Calculated properties

At the HSE06+D3(BJ) level, HfSn2S6 (space group P-31m, no. 162) (lattice fixed to that of HfTi2S6) (remark: without LO-TO splitting) shows a highest phonon wavenumber at q = 0 (without LO–TO splitting) of 389 1/cm.
At the HSE06 level, NbRhCo4 (space group F-43m, no. 216) (remark: doubtful: the run may have ended in a false, metastable or unconverged electronic or spin state; without LO-TO splitting) shows a highest phonon wavenumber at q = 0 (without LO–TO splitting) of 374 1/cm.